formula, symmetry, case, method, remark, result
RbAgO2, "Cmcm, no. 63", "chlorine replacing oxygen, 1 out of 16", vdW-DF-C09, -, net spin moment of the cell 1 μB; largest spin moment on one atom 0.320 μB
Mo3VSe4Te4, "P3m1, no. 156", "neutral tellurium vacancy defect (site 3 of 4), vs. pure elements, 36 atoms/cell", PET-OMat-S (machine-learned potential), doubtful: it includes the strain energy of another functional's geometry, defect formation energy 2.38 eV
YFe2GeP, "I4mm, no. 107", "neutral yttrium vacancy defect, vs. pure elements, 25 atoms/cell", MACE-MPA-0 (machine-learned potential), -, defect formation energy 3.83 eV
Cd8SSe2Te5, "Pmm2, no. 25", "neutral selenium-on-tellurium antisite defect (site 1 of 3), vs. pure elements, 32 atoms/cell", DFT (r2SCAN), -, defect formation energy -0.40 eV